Calculated properties

[r2SCAN+rVV10] Bi₃Ba₅O (I4/mcm, #140), (001) slab, terminated by 1.5 Ba (out of 2 Ba), with BiO beneath and, on the other side, terminated by 0.5 Ba (out of 2 Ba), with BaBi₂ beneath: mean surface energy = 0.77 J/m², mean tensile surface stress averaged over directions = 0.6 N/m
[r2SCAN+rVV10 with HSE06 band edges] AgAlTeSe (I212121), F on Se's site, in the growth that favours it most: formation energy with Fermi level in mid gap = 1.81 eV
[r2SCAN+rVV10] Ba3Pd2Sb4 (C2/m), (001) surface, ending in Sb over Ba: outer atoms move out from slab middle (Sb) = -0.04 Å
[r2SCAN] α-quartz silica, As-C pair (AsSi–CO) (remark: As_Si–C_O(+1) can rearrange into a lower defect; As_Si–C_O can rearrange into a lower defect): binding energy (positive if they attract) (As_Si(+1) + C_O(0) → As_Si–C_O(+1)) = 1.77 eV
[r2SCAN] Ta₂HfP (Cmcm, #63), (130) slab, P-terminated, with Hf beneath: outer atoms move out from slab middle (P) = 0.01 Å
[r2SCAN] ZnPdDy (P-62m, #189), (10-10) slab, terminated by half a layer of Zn, with Pd beneath: work function = 3.76 eV
[r2SCAN+rVV10] Ga₂SiTe (I-42d, #122), (001) slab, terminated by half a layer of Ga, with SiTe beneath: outer atoms move out from slab middle (Ga) = -1.24 Å
[HSE06] ferroelectric orthorhombic zirconia, vacancy on the O sublattice (VO), position 4a, x/a = 0.13, y/b = 0.43, z/c = 0.36 (remark: further charges may be stable): transition level above valence band (+2/+1) = 3.71 eV, transition level below conduction band (+2/+1) = 1.80 eV, transition level above valence band (+1/0) = 4.11 eV, transition level below conduction band (+1/0) = 1.39 eV, transition level above valence band (0/-2) = 5.00 eV, transition level below conduction band (0/-2) = 0.50 eV